{"compound": "(110)-oriented B1 NbC surface", "system": "9.4 Å slab", "method": "PBEsol", "density of states within about 0.2 eV of the Fermi energy [states/eV per atom]": 0.416}
{"compound": "Zr3CN2", "space_group": "Immm", "system": "(010) surface, 9.3 Å film", "method": "PW91", "density of states within about 0.2 eV of the Fermi energy [states/eV per atom]": 0.245}